crystal & symmetry & functional & result \\
\hline
Pb₂Mn₂CrO₉ & P-1, #2 & r2SCAN+U & elastic constant (C11) 187 GPa; elastic constant (C12) 59.7 GPa; elastic constant (C13) 51.2 GPa; elastic constant (C22) 161 GPa; elastic constant (C23) 31.1 GPa; elastic constant (C33) 66.4 GPa \\
AgGaCr₄S₈ & F-43m, #216 & r2SCAN meta-GGA & elastic constant (C11) 131 GPa; elastic constant (C12) 70.4 GPa; elastic constant (C44) 43.0 GPa \\
Mg₂AgAu₄Al & R-3m, #166 & r2SCAN meta-GGA & elastic constant (C11) 172 GPa; elastic constant (C12) 90.2 GPa; elastic constant (C13) 70.3 GPa; elastic constant (C33) 184 GPa; elastic constant (C44) 23.4 GPa; elastic constant (C14) -23.3 GPa \\
Sr₂PtGe & P2₁/m, #11 & r2SCAN meta-GGA & elastic constant (C44) 8.3 GPa; elastic constant (C55) 21.6 GPa; elastic constant (C66) 14.2 GPa; elastic constant (C15) 0.4 GPa; elastic constant (C25) -8.3 GPa; elastic constant (C35) -4.0 GPa \\
Sr₂RhAu & P2₁/m, #11 & r2SCAN meta-GGA & elastic constant (C44) 24.0 GPa; elastic constant (C55) 20.3 GPa; elastic constant (C66) 26.5 GPa; elastic constant (C15) 1.4 GPa; elastic constant (C25) -3.9 GPa; elastic constant (C35) -3.7 GPa \\
VMnP & Pnma & r2SCAN meta-GGA & elastic constant (C44) 130 GPa; elastic constant (C55) 113 GPa; elastic constant (C66) 161 GPa \\
Sr₆Y₂Al₄O₁₅ & C2, #5 & r2SCAN meta-GGA & elastic constant (C11) 171 GPa; elastic constant (C12) 49.9 GPa; elastic constant (C13) 80.7 GPa; elastic constant (C22) 169 GPa; elastic constant (C23) 63.2 GPa; elastic constant (C33) 211 GPa \\
La₂Mo₂Si₂C & C2/m, #12 & r2SCAN meta-GGA & elastic constant (C46) 6.2 GPa \\
CuInHfS₃ & P2₁/m, #11 & r2SCAN meta-GGA & elastic constant (C46) 7.4 GPa \\
La₃Pd₄Zn₇ & C2/m, #12 & r2SCAN meta-GGA & elastic constant (C44) 25.0 GPa; elastic constant (C55) 22.2 GPa; elastic constant (C66) 15.8 GPa; elastic constant (C15) -10.4 GPa; elastic constant (C25) 1.7 GPa; elastic constant (C35) 0.5 GPa \\
CdSnP₁₄ & Pnma, #62 & r2SCAN meta-GGA & elastic constant (C11) 26.9 GPa; elastic constant (C12) 7.6 GPa; elastic constant (C13) 8.0 GPa; elastic constant (C22) 172 GPa; elastic constant (C23) 16.6 GPa; elastic constant (C33) 34.5 GPa \\
Zr₅Ta & Cm, #8 & r2SCAN meta-GGA & elastic constant (C46) 8.9 GPa \\
Sr₃Cu₄Si₂ & C2/m, #12 & r2SCAN meta-GGA & elastic constant (C46) 10.0 GPa \\
Fe₃(AsO₄)₂(O₂)₄ & P1, #1 & r2SCAN+U & elastic constant (C45) -1.1 GPa; elastic constant (C46) -6.7 GPa; elastic constant (C56) -3.1 GPa \\
Cu4ZrSe4 & I-42m & r2SCAN meta-GGA & elastic constant (C11) 104 GPa; elastic constant (C12) 43.0 GPa; elastic constant (C13) 51.4 GPa; elastic constant (C33) 101 GPa; elastic constant (C44) 32.0 GPa; elastic constant (C66) 40.2 GPa \\
AgSbS2 & Pnma & r2SCAN meta-GGA & elastic constant (C44) 11.7 GPa; elastic constant (C55) 7.3 GPa; elastic constant (C66) 14.9 GPa \\